First-principles data

Task: estimate the HSE06 on r²SCAN geometries result for interstitially incorporated Al in amorphous Zn2SiO4 (E_F halfway between the valence and conduction band edges) (remark: not checked against measurements; a learned potential made the glass).
Answer: most stable charge state 3 e

Q: What does RPBE ΔSCF on r²SCAN+rVV10 geometries give for an In atom (bonded to 3 Cl, and to Co and Si of the surface) of intact adsorbed InCl3 on clean Si-Co-Si trilayer-terminated CoSi2(111) (areal coverage of 0.91 per square nanometer) (remark: its lab check passed, but had no case like this; its calibration, in a metal, may not carry over; at best metastable, as a reacted form is lower)?
A: The In 3d5/2 XPS peak position on a Fermi-referenced binding-energy scale calibrated with one measured line is 444.62 eV.

Task: estimate the DFT (r2SCAN) result for N trapped at a vacancy of Al in TiAl in P4/mmm (remark: not checked against measurements; run without spin, though r2SCAN would give the crystal moments).
Answer: base-10 logarithm of the number of vacancies per host atom needed to bind half of the nitrogen atoms at 100 °C -11.3, base-10 logarithm of the number of vacancies per host atom needed to bind half of the nitrogen atoms at 400 °C -6.5 and base-10 logarithm of the number of vacancies per host atom needed to bind half of the nitrogen atoms at 800 °C -4.3

Task: estimate the DFT (r2SCAN) result for a Si_Ru substitutional defect at the Σ7 (321)[-111] symmetric tilt GB in RuAl (CsCl type) (A = 1.00 nm² per solute) (remark: not checked against measurements; the host has moments that may be an artifact).
Answer: Rice-Wang change in work of separation per solute atom, solute at its most stable site on either fracture surface (negative if embrittling) -1.51 eV, change in ideal work of separation per area, solute in its most stable free-surface site on either side -0.24 J m⁻² and energy to transfer the solute from a substitutional site in bulk RuAl to its most stable site on either fracture surface -2.66 eV